amorphous InGaZnO4, Zn atom (neighbours O at 1.86, 1.94 and 2.02 Å; nearest metal Zn at 2.84 Å; 2.21 Å from the defect) at an O vacancy with one H 3.5 Å away (charge 0; as H on metal; the missing O was bonded to 1 In, 1 Ga and 2 Zn; the metals nearest to the vacant site are Zn at 1.6 Å, Ga at 2.1 Å, Zn at 2.2 Å, Zn at 2.2 Å and Zn at 3.6 Å) / HSE06 on r2SCAN geometries (remark: not checked against measurements; a learned potential made the glass; the isotropic part lacks core polarization; this form is never the stable one in HSE06) / isotropic value of the ⁶⁷Zn hyperfine A tensor 68.8 MHz / smallest-magnitude principal value of the ⁶⁷Zn hyperfine tensor 62.4 MHz / principal ⁶⁷Zn hyperfine coupling constant of intermediate magnitude 63.7 MHz / principal value of A(⁶⁷Zn) with the largest magnitude 80.3 MHz